First-principles data

compound  space group  theory  volume [Å³ per atom]
Sn3P2S3  P-62m  PET-OMat-S (machine-learned potential)  22.1